orthorhombic NbVNi2 (space group Imma, no. 74) | PET-OMat-S (machine-learned potential) | transverse sound velocity vt of the polycrystalline aggregate 2.478 km/s | θD from the mean sound velocity 350.2 K
zincblende ZnSe, +1.5% uniaxial strain along [110] | hybrid DFT (HSE06) | theoretical Eg^dir 2.356 eV [experimental value: unstrained ZnSe (F-43m): band gap = 2.7 eV (bulk)]
NiHf (space group P21/m) | vdW-DF-cx | lowest zone-centre optic mode frequency (negative when imaginary) 93.49 cm-1
cubic Li2MgCd (space group Fm-3m, no. 225) | hybrid DFT (HSE06) | near-Fermi-level density of states (DOS, window half-width ≈ 0.2 eV) 0.319 states/eV per atom | mean Fermi velocity ⟨vF⟩ 11.04 10⁵ m/s
tetragonal Rh5Zn (space group P4/mmm, no. 123), +2.4% biaxial strain in the (001) plane, other dimensions held | SevenNet-0 (machine-learned potential) (remark: without LO-TO splitting) | highest-frequency Γ mode without LO–TO splitting 186 cm-1
tetragonal AlLaZnIn2 (space group I-4m2, no. 119) | DFT (r2SCAN) | near-Fermi-level density of states (DOS, window half-width ≈ 0.2 eV) 0.302 states/eV per atom | directionally averaged bare plasma frequency 3.445 eV | basal-plane Drude plasma energy ħω_p 3.741 eV | free-carrier plasma energy in the c direction 2.759 eV | direction-averaged ρλ 28.36 10⁻¹⁶ Ω m² | product of resistivity and electron mean free path in the ab plane 25.52 10⁻¹⁶ Ω m²
tetragonal Li3PS4 (space group I-42m, no. 121) | DFT (LDA) | atomic volume 18 A^3/atom
AuAl (space group Pnma) | DFT (PBEsol) | near-Fermi-level density of states (DOS, window half-width ≈ 0.2 eV) 0.239 states/eV per atom
LiMgH3 (space group R3c), +1.5% shear strain between [11-20] and [1-100] | DFT (PBEsol) | theoretical VBM–CBM gap 3.8 eV
CsNa2RhCl6 (space group R-3), at 6 GPa | DFT (PBEsol) | lowest zone-centre optic mode frequency (negative when imaginary) 57.26 cm-1 | orientationally averaged electronic relative permittivity εr,∞ 3.604 | directionally averaged long-wavelength refractive index 1.899 | double refraction (ne − no) -0.076
rhombohedral LiAsSe2 (space group R3m, no. 160) | DFT (PBEsol) (remark: doubtful) | static dielectric constant 81
orthorhombic Fr2Mn2BrCl5 (space group Amm2, no. 38), +0.8% uniaxial strain along [100] | r²SCAN+rVV10 (remark: not the ground state) | largest local spin magnetic moment μ_spin 4.548 μB | energy difference ΔE with respect to the unstrained lattice 0.312 meV per atom | tension-positive uniaxial stress 0.408 GPa
Cu2GaAlTe4 (space group I-4) | DFT (PBEsol) (remark: doubtful) | conduction-band effective mass 0.20 m₀
cubic perovskite BaMoO3 (space group Pm-3m), -2% uniaxial strain along [111] | DFT (LDA) | near-Fermi-level density of states (DOS, window half-width ≈ 0.2 eV) 0.377 states/eV per atom
Zn6S5Se (space group Pmm2) | B1WC | theoretical Eg^dir 2.811 eV
trigonal InAl3N2P2 (space group P3m1, no. 156) | hybrid DFT (HSE06) | enthalpy of formation -0.5 eV/atom
trigonal Sn2ZrS4Se2 (space group P3m1, no. 156) | r²SCAN+D3(BJ) | atomic volume 24 A^3/atom
MgAgBi (space group P4/nmm) | DFT (LDA) | theoretical VBM–CBM gap 0.0 eV
MoFe3Si2 (space group P4/mmm) | DFT (LDA) | near-Fermi-level density of states (DOS, window half-width ≈ 0.2 eV) 0.548 states/eV per atom
tetragonal FePt2Cd (space group P4/mmm, no. 123) | PBEsol+SOC | theoretical VBM–CBM gap 0.0 eV
rhombohedral CdGa4Bi4Se (space group R3m, no. 160) | PET-OMat-S+D3(BJ) (machine-learned potential) | compression modulus 41 GPa
orthorhombic Ga2Al3P3As2 (space group Imm2, no. 44), at 1 GPa | RS-DDH | theoretical Eg^dir 2.226 eV
rhombohedral La2CoNiO6 (space group R-3, no. 148) | r²SCAN+SOC | total magnetic moment per atom 0.3 Bohr magnetons per atom
tetragonal ZnHg4Se4Te (space group I-4m2, no. 119) | Stillinger-Weber (force field) | atomic volume 28 A^3/atom
monoclinic Na2HgSnSe2S2 (space group C2, no. 5) | DFT (PBEsol) | conduction-band effective mass 0.22 m₀
orthorhombic Ti4PdAg (space group Cmmm, no. 65) | DFT (r2SCAN) | density 6.797 g/cm^3 | average distance from each atom to its closest neighbor 2.809 Å | a 4.152 Å | b lattice parameter 11.50 Å | lattice parameter c 4.153 Å | average of the 12 shortest interatomic distances from the Ti site 2.858 Å
cubic HfPdNiGa (space group F-43m, no. 216) | DFT (LDA) (remark: doubtful: it includes the strain energy of another functional's geometry) | enthalpy of formation -0.6 eV/atom
Si (space group Ia-3), +1% biaxial strain in the (110) plane | PET-OMat-S (machine-learned potential) | energy difference ΔE with respect to the unstrained lattice 2.035 meV per atom | mean in-plane stress (negative in compression) 1.790 GPa
cubic Rb4ClBr3 (space group Pm-3m, no. 221) | PET-MAD-S 1.6 (machine-learned potential) (remark: without LO-TO splitting) | highest-frequency Γ mode without LO–TO splitting 100 cm-1
orthorhombic HfTaAl (space group Ima2, no. 46) | DFT (r2SCAN) | density 11.58 g/cm^3 | average distance from each atom to its closest neighbor 2.717 Å | a 5.178 Å | b lattice parameter 6.553 Å | lattice parameter c 6.534 Å | average of the 10 shortest interatomic distances from the Al site 2.756 Å
tetragonal RbAg2CuS2 (space group I4/mmm, no. 139) | DFT (PBEsol) | enthalpy of formation -0.3 eV/atom
orthorhombic Ba3Sn2O7 (space group Cmmm, no. 65), -1% biaxial strain in the (001) plane | rigid-ion Morse (force field) | energy difference ΔE with respect to the unstrained lattice 2.079 meV per atom | mean in-plane stress (negative in compression) -2.273 GPa